First-principles data

| compound | symmetry | system | functional | remark | result |
|---|---|---|---|---|---|
| icosahedral boron arsenide (B6As) | - | - | r2SCAN | - | high-frequency dielectric constant 7.40 |
| AgGa3(NO2)4(NO3)16 | P1 | - | r2SCAN+rVV10 | - | density ρ 2.55 g/cm3; ΔE vs. competing phases 12 meV/atom; E_coh per atom 3.74 eV/atom |
| O6Pr3Tm | R-3, No. 148 | - | the study of doping limits (r2SCAN, against HSE06's band edges) | - | p-type pinning energy relative to the VBM 0.63 eV |
| stannite BeCu2S4Sn | - | - | r2SCAN | - | hydrogenic donor ionization energy ED 19.3 meV; aB* of a hydrogen-like donor 32.7 Å; static dielectric constant for point-charge screening 11.4 |
| Dy2SeS | R3m | (01-18) surface | r2SCAN+rVV10 | - | surface energy σ 1.22 J/m^2 |
| Ru2FeSn | Fm-3m | (331) surface | r2SCAN | - | surface energy σ 2.23 J/m^2 |
| Ta2Mn3Ir | R-3m | - | r2SCAN | - | V/N 14.8 Å³ per atom |
| FeIn(BO3)2 | R-3 | - | r2SCAN+U | - | ΔEf -2.28 eV/atom |
| AgGa2LiS4 | I-4, No. 82 | neutral silver vacancy defect | r2SCAN+rVV10 | - | ΔM_tot per vacancy 0.00 Bohr magnetons |
| Bi2Si2Zr5 | Cmce, No. 64 | - | r2SCAN | - | shear modulus 35 GPa; elastic modulus 94 GPa |
| YCoNi | Imma | (101) surface | r2SCAN | - | surface energy σ 1.67 J/m^2 |
| PrMo6S8 | R-3 | - | r2SCAN | - | shear modulus 48 GPa; elastic modulus 123 GPa |
| Ga2SSi | I-42d, No. 122 | - | a search for surface states (r2SCAN+rVV10) | may differ on a face or cut of like energy | calculated band gap narrowing due to unoccupied surface states 0.41 eV; calculated extension of filled surface states into the gap from the valence band edge 0.08 eV; calculated total in-gap energy width of surface states 0.49 eV |
| Chevrel-phase Mo6NaSe8(10-11) | - | slab: large | learned potential, on a structure that it relaxed and DFT didn't | - | ML-potential ΔE_ads(OH) on the ML-relaxed, not DFT-relaxed, structure -0.071 eV |
| alpha-NaFeO2-type SrHfN2 | R-3m | no spin | r2SCAN | - | V/N 14.3 Å³ per atom |
| Mg2SeS | P-4m2 | - | the study of doping limits (r2SCAN, against HSE06's band edges) | - | n-type Fermi-level limit below EC -0.762 eV; p-type pinning energy relative to the VBM 0.35 eV |